{"compound": "Mg_3/F-TiN(111) (full F layer on the next N sites)", "system": "lowest form found, unreacted with the surface", "method": "r²SCAN+rVV10", "remark": "this method missed its lab check; an idealized termination", "binding energy per atom against isolated adatoms (positive if bound) [eV]": 0.50, "energy to detach one atom as an isolated adatom [eV]": 0.87, "energy per atom relative to the bulk metal [eV]": 1.19, "binding energy per atom against free atoms (positive if bound) [eV]": 0.63}
{"compound": "hydroxylated wurtzite ZnO(0001) with a bridging OH density of 5.6 × 10¹⁴ cm⁻²", "system": "surface O atom (bonded to H and 2 Zn; accepting an H bond from O; 0.2 Å above the adsorbate-free surface's top heavy atom) beside the adsorbed product of the step O-H* + SnMe(NMe2)3 → O-SnMe(NMe2)2* + HNMe2, coverage 0.92 per nm²", "method": "r²SCAN+rVV10", "remark": "the slab has an unscreened polarization field; the product may have lower forms", "bond length O-H [Å]": 0.96, "shortest bond length O-Zn [Å]": 2.07, "longest bond length O-Zn [Å]": 2.09, "hydrogen-bond length from H to its acceptor (accepted from O) [Å]": 2.00}
{"compound": "clean Mo(110)", "system": "C atom (bonded to O and 2 C, and to Mo of the surface; C-O 1.40 Å, C-C 1.46 to 1.51 Å, C-surface Mo 2.22 Å; one of 2 alike) of intact adsorbed Ru(acac)3, coverage 0.65 per nm²", "method": "PBEsol ΔSCF on r²SCAN+rVV10 geometries", "remark": "its lab check passed, but had no case like this; partly dissociated, with a bond stretched by over 18%; at best metastable, as a reacted form is lower", "core-level C 1s binding energy (from the Fermi level, calibrated to one measured line) [eV]": 285.38}
{"compound": "S_O near the a-Al2O3/monolayer MoS2 interface", "system": "6.6 Å into the amorphous Al2O3 from interface 1, at a site bonded to 3 Al", "method": "HSE06+D3(BJ)", "remark": "one site in one model", "net spin moment (charge state +1) [μB]": 1, "length of the S atom's shortest bond, to Al (charge state +1) [Å]": 2.206, "intrinsic atomic orbital (IAO) charge of the S atom (charge state +1) [e]": -0.02, "largest Hirshfeld spin of one atom, on S (charge state +1) [μB]": 0.56}
{"compound": "hydroxylated α-cristobalite SiO2(101) (single silanols, 4.9 OH/nm²)", "system": "band of the O-H stretch of weakly hydrogen-bonded OH bonded to Si (one mode per cell) at the reacting site after the step O-Ru(C5H5)(CO)2* + H2O → O-Ru(OH)(CO)2* + CpH (earlier: RuCpEt(CO)2 binds at O-H and loses Et as C2H6), 1.6 nm² cell", "method": "r²SCAN+rVV10", "remark": "such values missed their lab check in r2SCAN+rVV10; the product may have lower forms; rough for a hydrogen-bonded group", "anharmonic wavenumber (Morse estimate) [cm-1]": 3517}
{"compound": "the reactant complex of the gas-phase abstraction Mo((CH3)3CN)2Cl2 + CH3 → Mo((CH3)3CN)2Cl + CH3Cl", "system": "doublet", "method": "PW6B95-D3(BJ)//ωB97X-D3(BJ)", "remark": "not checked against measurements", "enthalpy at 298 K relative to the separated reactants [kJ/mol]": -8.8}
{"compound": "water-induced Mo–O bond scission in aqueous MoO2(OH)-OMoO2OH (a molecular model of MoO3)", "system": "2 further explicit waters, in pure water, hydrolysis", "method": "LC-ωPBE-D3(BJ)/SMD//B3LYP-D4", "remark": "this method missed its lab check; the metal has fewer neighbors than in many solids, so may react far more easily than its film; the metal may hold too few waters; ωB97M-V's barriers on metals are below measured ones; forms with a further bridge, which can be much lower, were left out", "Gibbs energy barrier at 25 °C (largest rise from the reactants or any minimum reached first) [kJ/mol]": 41.4, "log10 of the Eyring rate per bond in s⁻¹ (25 °C, in pure water)": 5.5}
{"compound": "polar o-phase Hf0.5Zr0.5O2 (Pca2_1) doped with Mg on 3.12% of cation sites, with 1.56% of the O sites vacant for charge compensation and a further 1.56% vacant uncompensated", "system": "stress-free, one quasi-random Zr16Hf15MgO62 cell, uniform polarization reversal through the tetragonal structure", "method": "HSE06 on r²SCAN+rVV10 geometries", "calculated band gap (at the transition state) [eV]": 2.3}
{"compound": "gaseous Sn(tBu)(NMe2)3", "system": "name: (tert-butyl)tris(dimethylamido)tin", "method": "G0W0@ωB97X-D3(BJ)//ωB97X-D3(BJ)", "remark": "not checked against measurements", "binding energy of occupied level 2 (counted from the highest, with levels of like energy grouped) [eV]": 8.6, "binding energy of occupied level 3 (counted from the highest, with levels of like energy grouped) [eV]": 9.7, "binding energy of occupied level 4 (counted from the highest, with levels of like energy grouped) [eV]": 10.9, "binding energy of occupied level 5 (counted from the highest, with levels of like energy grouped) [eV]": 11.2, "binding energy of occupied level 6 (counted from the highest, with levels of like energy grouped) [eV]": 12.0, "binding energy of occupied level 7 (counted from the highest, with levels of like energy grouped) [eV]": 12.7}
{"compound": "non-crystalline In–Ga–Zn oxide with [In]:[Ga]:[Zn] = 1:4:1", "system": "metal with a share of the trapped electrons at an O vacancy holding one H (charge -1; with two electrons trapped on metals)", "method": "LAK ΔSCF on r²SCAN geometries", "remark": "not checked against measurements; a learned potential made the glass; some sites may ionize in a larger cell; some sites include a lasting rearrangement of the glass; most sites are probably less stable than at charge +1", "scatter (1σ) of the core-level Ga 2p binding-energy shift (over 31 sites where that is Ga) [eV]": 0.29, "scatter (1σ) of the core-level In 3d binding-energy shift (over 11 sites where that is In) [eV]": 0.40, "scatter (1σ) of the core-level Zn 2p binding-energy shift (over 4 sites where that is Zn) [eV]": 0.39}
{"compound": "substitutional chlorine impurity (Cl_O) in amorphous In-Ga-Zn-O of composition In:Ga:Zn = 2:1:2", "system": "at an O site originally bonded to Zn at 1.98 Å, In at 2.08 Å, In at 2.09 Å", "method": "hybrid DFT (HSE06)", "remark": "a learned potential made the glass; not checked against measurements; one site in one model", "Fermi level, counted upwards from the conduction band minimum, at which the ion takes two electrons and parts into a neutral O vacancy and a distant ion (charge +1) [eV]": 0.34}
{"compound": "arsenic dangling bond with two Ga back-bond neighbors near the interface between Al2O3 and As-terminated GaAs(001)", "system": "0.7 Å into the GaAs from interface 1, the upper As-terminated (001) face of GaAs against Al2O3, total charge 0, reaction: among the atoms of As• + NH3, a step that breaks As-As, Al-N and N-H and forms As-N, As-H and Al-N", "method": "hybrid DFT (HSE06)", "remark": "one path at one site in one model; the dangling bond's spin starts on another atom; not checked against measurements", "reaction energy (final less initial state) [eV]": 0.76}
{"compound": "reaction of adsorbed cyclo[CCH(O)CH2CH2CCHCH2CH2] with adsorbed O to adsorbed cyclo[CCH(O)CH2CH2CCHCHCH2] and OH on Rh(100)", "method": "r²SCAN+rVV10//rev-vdW-DF2", "remark": "the same calculation in rev-vdW-DF2 missed its lab check; a lower path, on which other bonds change too, may exist", "activation barrier from the separately adsorbed reactants [eV]": 1.55}
{"compound": "clean Ru(0001)", "system": "gain peak (mostly the C-H stretch of CH3 bonded to N) in the infrared difference spectrum (after less before, reacting groups only, field normal to the surface, 20 cm-1 line width) of the step Ti(NMe2)4 → Ti(NMe2)3* + NMe2*, 1.0 nm² cell", "method": "r²SCAN+rVV10", "remark": "not checked against measurements; the product may have lower forms", "infrared intensity gained (per cell, as that of one line of the same height) [km/mol]": 1.1}
{"compound": "H3PO4-assisted hydrolysis of the Ge–Ge bond in the germanium cluster model Ge(GeH3)3-GeH3 in aqueous solution", "system": "3 further explicit waters, etchant at 1 mol/L, direct path with no adduct", "method": "PBE0-D3(BJ)/SMD//B3LYP-D4", "remark": "this method missed its lab check; the change with temperature is unreliable; ωB97M-V's barriers for Ge and SiGe are far above those from measured etch rates", "log10 of the Eyring rate per bond in s⁻¹ (80 °C, 1 mol/L of etchant)": -15.5, "log10 of the Eyring rate per bond in s⁻¹ (160 °C, 1 mol/L of etchant)": -12.0}
{"compound": "monoclinic HfO2", "space_group": "P21/c", "system": "Al on Hf's site next to interstitial Cu, charge -1, spin 1/2, about C1 symmetry, nucleus: Al with 5 O at 1.84 to 2.00 Å and 1 Cu at 2.53 Å, part of the defect, 2.53 Å from the atom with the most spin", "method": "hybrid DFT (HSE06)", "remark": "this charge is never the stable one", "quadrupole coupling eQVzz/h of ²⁷Al [MHz]": 6.84, "field-gradient asymmetry η": 0.29, "net spin on the atom (in its Voronoi cell) [electrons]": 0.000}